First-principles data

monoclinic ordered FeSb1.5As0.5 in Pm was studied in DFT (r2SCAN), where its formation energy equals 0.1 eV/atom.

Within DFT (r2SCAN), Tb2Co3Ge5 in Ibam is found to have a N(E_F) of 0.47 per eV per atom.

Within hybrid DFT (HSE06), Cs5UO6 in C2/m is found to have a calculated direct band gap of 0.86 eV.

Ca3Fe2TiO8 in P21 was studied in r²SCAN+U, where its G equals 69.5 GPa, its Young's modulus equals 181 GPa, its Poisson's coefficient ν equals 0.30, its ρ_calc equals 4.02 g/cc, its inverse volume compressibility equals 152 GPa and its A^U equals 0.07.

La6Sb2PTe3 in C2/m was studied in r²SCAN+rVV10, where its 5d-projected local density of states at the Fermi level per eV per lanthanum atom equals 0.63, its 4f-projected local density of states at the Fermi level per eV per lanthanum atom equals 0.093, its 5s-projected local density of states at the Fermi level per eV per antimony atom equals 0.003, its 5p-projected local density of states at the Fermi level per eV per antimony atom equals 0.075, its 3p-projected local density of states at the Fermi level per eV per phosphorus atom equals 0.037 and its 5s-projected local density of states at the Fermi level per eV per tellurium atom equals 0.002.

monoclinic Ba2Cr2CuF14 in C2/c was studied in hybrid DFT (HSE06), where its calculated bandgap energy equals 2.1 eV.

Pt6Cu5B in Immm was studied in DFT (r2SCAN), where its N(E_F) equals 0.46 per eV per atom.

Within DFT (r2SCAN), tetragonal Al2PdRh in P4/mmm is found to have a formation energy of -1.0 eV/atom.

Within DFT (r2SCAN), TiTa4Mn5 in P4/mmm is found to have a Fermi-level DOS including spin-orbit effects of 0.41 per eV per atom and a cohesive energy E_c including the spin-orbit interaction of 5.22 eV/atom.

triclinic Ag2Cl6LiMn in P1 was studied in r²SCAN+U, where its formation energy equals -1.2 eV/atom.

AlC3Cr2Ti2 MAX phase was studied in DFT (r2SCAN), where its bulk elastic modulus equals 183 GPa.

Within DFT (r2SCAN), orthorhombic GaLaY in Pnma is found to have a μ_0M of 0.13 T and a Fermi-level spin polarization of 68 %.